Computed values

crystal & symmetry & method & result \\
\hline
Ra$_{3}$OsO$_{6}$ & No. 87 & r2SCAN & plasma frequency 0.70 eV; rms band velocity at the Fermi level 1.14 ×10⁵ m/s; figure of merit ρ$_{0λ}$ 151 ×10⁻¹⁶ Ω m²; minimum plasma frequency 0.19 eV; largest principal value of ω$_{p}$ 0.85 eV; best-axis ρλ 105 ×10⁻¹⁶ Ω m² \\
PdPtF$_{5}$ & No. 15 & r2SCAN & plasma frequency 2.33 eV; rms band velocity at the Fermi level 5.35 ×10⁵ m/s; figure of merit ρ$_{0λ}$ 50.3 ×10⁻¹⁶ Ω m²; minimum plasma frequency 0.14 eV; largest principal value of ω$_{p}$ 3.53 eV; best-axis ρλ 23.0 ×10⁻¹⁶ Ω m² \\
Ni7Pt5 & C2/m & r2SCAN & plasma frequency 4.83 eV; rms band velocity at the Fermi level 3.78 ×10⁵ m/s; figure of merit ρ$_{0λ}$ 9.59 ×10⁻¹⁶ Ω m²; minimum plasma frequency 4.31 eV; largest principal value of ω$_{p}$ 5.49 eV; best-axis ρλ 7.84 ×10⁻¹⁶ Ω m² \\
Sc$_{2}$MgZrN & No. 123 & r2SCAN & plasma frequency 3.06 eV; rms band velocity at the Fermi level 3.98 ×10⁵ m/s; figure of merit ρ$_{0λ}$ 21.2 ×10⁻¹⁶ Ω m²; minimum plasma frequency 2.69 eV; largest principal value of ω$_{p}$ 3.69 eV; best-axis ρλ 14.9 ×10⁻¹⁶ Ω m² \\
Sn2BiSb & R-3m & r2SCAN+rVV10 & plasma frequency 8.47 eV; rms band velocity at the Fermi level 14.0 ×10⁵ m/s; figure of merit ρ$_{0λ}$ 10.1 ×10⁻¹⁶ Ω m²; minimum plasma frequency 8.38 eV; largest principal value of ω$_{p}$ 8.64 eV; best-axis ρλ 9.74 ×10⁻¹⁶ Ω m² \\
Nd$_{4}$Rh$_{4}$Ge$_{3}$ & No. 15 & r2SCAN & plasma frequency 1.85 eV; rms band velocity at the Fermi level 2.54 ×10⁵ m/s; figure of merit ρ$_{0λ}$ 39.1 ×10⁻¹⁶ Ω m²; minimum plasma frequency 1.70 eV; largest principal value of ω$_{p}$ 2.02 eV; best-axis ρλ 33.3 ×10⁻¹⁶ Ω m² \\
La$_{5}$Zn$_{2}$Ga$_{5}$ & No. 12 & r2SCAN & plasma frequency 2.45 eV; rms band velocity at the Fermi level 3.22 ×10⁵ m/s; figure of merit ρ$_{0λ}$ 28.4 ×10⁻¹⁶ Ω m²; minimum plasma frequency 2.08 eV; largest principal value of ω$_{p}$ 2.64 eV; best-axis ρλ 25.6 ×10⁻¹⁶ Ω m² \\
ZrCoRhAl & No. 216 & r2SCAN & plasma frequency 3.33 eV; rms band velocity at the Fermi level 4.54 ×10⁵ m/s; figure of merit ρ$_{0λ}$ 20.6 ×10⁻¹⁶ Ω m² \\
shandite Co$_{3}$InSnS$_{2}$ & - & r2SCAN & plasma frequency 1.00 eV; rms band velocity at the Fermi level 2.07 ×10⁵ m/s; figure of merit ρ$_{0λ}$ 159 ×10⁻¹⁶ Ω m²; minimum plasma frequency 0.97 eV; largest principal value of ω$_{p}$ 1.01 eV; best-axis ρλ 143 ×10⁻¹⁶ Ω m² \\
Ba3Pt2Ag4 & C2/m & r2SCAN & plasma frequency 3.27 eV; rms band velocity at the Fermi level 6.06 ×10⁵ m/s; figure of merit ρ$_{0λ}$ 29.4 ×10⁻¹⁶ Ω m²; minimum plasma frequency 2.33 eV; largest principal value of ω$_{p}$ 3.97 eV; best-axis ρλ 20.5 ×10⁻¹⁶ Ω m² \\
Sc$_{6}$RhAu$_{5}$ & No. 65 & r2SCAN & plasma frequency 4.64 eV; rms band velocity at the Fermi level 5.09 ×10⁵ m/s; figure of merit ρ$_{0λ}$ 12.6 ×10⁻¹⁶ Ω m²; minimum plasma frequency 4.05 eV; largest principal value of ω$_{p}$ 5.54 eV; best-axis ρλ 9.64 ×10⁻¹⁶ Ω m² \\
CoGa$_{4}$ & No. 166 & r2SCAN & plasma frequency 6.08 eV; rms band velocity at the Fermi level 8.32 ×10⁵ m/s; figure of merit ρ$_{0λ}$ 11.3 ×10⁻¹⁶ Ω m²; minimum plasma frequency 3.44 eV; largest principal value of ω$_{p}$ 7.03 eV; best-axis ρλ 8.55 ×10⁻¹⁶ Ω m² \\
MnZn6Ga2 & C2/m & r2SCAN & plasma frequency 4.93 eV; rms band velocity at the Fermi level 7.19 ×10⁵ m/s; figure of merit ρ$_{0λ}$ 15.7 ×10⁻¹⁶ Ω m²; minimum plasma frequency 4.50 eV; largest principal value of ω$_{p}$ 5.28 eV; best-axis ρλ 13.8 ×10⁻¹⁶ Ω m² \\
Sc$_{3}$Ni$_{11}$Ge$_{4}$ & No. 194 & r2SCAN & plasma frequency 1.98 eV; rms band velocity at the Fermi level 1.54 ×10⁵ m/s; figure of merit ρ$_{0λ}$ 21.4 ×10⁻¹⁶ Ω m²; minimum plasma frequency 1.82 eV; largest principal value of ω$_{p}$ 2.25 eV; best-axis ρλ 17.1 ×10⁻¹⁶ Ω m² \\
ordered ScAs$_{0.25}$P$_{0.75}$ & No. 65 & r2SCAN & plasma frequency 2.43 eV; rms band velocity at the Fermi level 6.48 ×10⁵ m/s; figure of merit ρ$_{0λ}$ 55.7 ×10⁻¹⁶ Ω m²; minimum plasma frequency 2.33 eV; largest principal value of ω$_{p}$ 2.63 eV; best-axis ρλ 48.9 ×10⁻¹⁶ Ω m² \\
Y$_{2}$PdAu & No. 123 & r2SCAN & plasma frequency 5.93 eV; rms band velocity at the Fermi level 6.76 ×10⁵ m/s; figure of merit ρ$_{0λ}$ 9.82 ×10⁻¹⁶ Ω m²; minimum plasma frequency 5.82 eV; largest principal value of ω$_{p}$ 5.98 eV; best-axis ρλ 9.71 ×10⁻¹⁶ Ω m² \\
Nb2Cr4Al3C3 & C2/c & r2SCAN & plasma frequency 1.68 eV; rms band velocity at the Fermi level 2.16 ×10⁵ m/s; figure of merit ρ$_{0λ}$ 41.4 ×10⁻¹⁶ Ω m²; minimum plasma frequency 1.03 eV; largest principal value of ω$_{p}$ 2.09 eV; best-axis ρλ 28.4 ×10⁻¹⁶ Ω m² \\
V$_{5}$Ga$_{4}$ & No. 139 & r2SCAN & plasma frequency 2.79 eV; rms band velocity at the Fermi level 3.11 ×10⁵ m/s; figure of merit ρ$_{0λ}$ 21.0 ×10⁻¹⁶ Ω m²; minimum plasma frequency 2.32 eV; largest principal value of ω$_{p}$ 3.54 eV; best-axis ρλ 12.6 ×10⁻¹⁶ Ω m² \\
Y$_{8}$Sn$_{3}$AsTe$_{4}$ & No. 166 & r2SCAN+rVV10 & plasma frequency 2.67 eV; rms band velocity at the Fermi level 6.30 ×10⁵ m/s; figure of merit ρ$_{0λ}$ 44.3 ×10⁻¹⁶ Ω m²; minimum plasma frequency 2.62 eV; largest principal value of ω$_{p}$ 2.69 eV; best-axis ρλ 43.4 ×10⁻¹⁶ Ω m² \\
Y$_{5}$In & No. 123 & r2SCAN & plasma frequency 2.96 eV; rms band velocity at the Fermi level 3.68 ×10⁵ m/s; figure of merit ρ$_{0λ}$ 21.3 ×10⁻¹⁶ Ω m²; minimum plasma frequency 1.09 eV; largest principal value of ω$_{p}$ 3.54 eV; best-axis ρλ 15.0 ×10⁻¹⁶ Ω m² \\
HfMnPt6 & P4/mmm & r2SCAN & plasma frequency 4.60 eV; rms band velocity at the Fermi level 4.33 ×10⁵ m/s; figure of merit ρ$_{0λ}$ 11.4 ×10⁻¹⁶ Ω m²; minimum plasma frequency 4.07 eV; largest principal value of ω$_{p}$ 4.84 eV; best-axis ρλ 10.5 ×10⁻¹⁶ Ω m² \\
NiIr$_{3}$ & No. 139 & r2SCAN & plasma frequency 6.26 eV; rms band velocity at the Fermi level 4.52 ×10⁵ m/s; figure of merit ρ$_{0λ}$ 6.41 ×10⁻¹⁶ Ω m²; minimum plasma frequency 4.46 eV; largest principal value of ω$_{p}$ 6.99 eV; best-axis ρλ 5.38 ×10⁻¹⁶ Ω m² \\
PtHg$_{4}$ & No. 229 & r2SCAN & plasma frequency 3.32 eV; rms band velocity at the Fermi level 7.31 ×10⁵ m/s; figure of merit ρ$_{0λ}$ 33.7 ×10⁻¹⁶ Ω m² \\
VRh2Ir8 & C2/m & r2SCAN & plasma frequency 5.18 eV; rms band velocity at the Fermi level 3.97 ×10⁵ m/s; figure of merit ρ$_{0λ}$ 8.08 ×10⁻¹⁶ Ω m²; minimum plasma frequency 5.02 eV; largest principal value of ω$_{p}$ 5.29 eV; best-axis ρλ 7.66 ×10⁻¹⁶ Ω m² \\